Calculated properties

a regular As-As bond with added NH near the interface of Al2O3 on As-terminated In0.5Ga0.5As(001), 1.2 Å into the In0.5Ga0.5As from interface 1, the upper As-terminated (001) face of In0.5Ga0.5As against Al2O3 by r²SCAN (remark: one site in one model; this method missed its lab check) => N-H bond length (charge state 0) 1.009 Å, harmonic N-H stretch wavenumber (charge state 0) 3552 cm-1, anharmonic N-H stretch wavenumber (charge state 0) 3390 cm-1, harmonic N-D stretch wavenumber (charge state 0) 2596 cm-1, anharmonic N-D stretch wavenumber (charge state 0) 2509 cm-1